Computed values

CuAl2-type Ta2Ni(100) (space group I4/mcm), 12.3 Å thick by DFT (r2SCAN) → nearest-neighbor distance averaged over all atoms 2.529 Å, slab thickness between the outermost nuclei 10.71 Å, shortest interatomic contact 2.421 Å
SrMg2InGe (space group I4mm) by DFT-PBEsol (remark: without LO-TO splitting) → highest Γ-point phonon frequency 254 cm^-1
Hf2ZrN (space group Pnna) by DFT (r2SCAN) → mean density of states in a window of roughly ±0.4 eV centred on EF 0.567 states/eV per atom
CaBi2O4(010) (space group Fdd2), 6.0 Å thick by DFT (r2SCAN) → CBM depth below vacuum 2.63 eV